Formula & System & Theory & Remark & (+2/0) charge transition level above the VBM of ZnO [eV] \\
\hline
oxygen vacancy (V_O) close to the interface of ZnO(11-20) with amorphous Al2O3 & 3.9 Å inside the ZnO layer from interface no. 2, 4-fold Zn coordination & TASK & one site in one model; the same calculation in HSE06 missed its lab check & 0.55 \\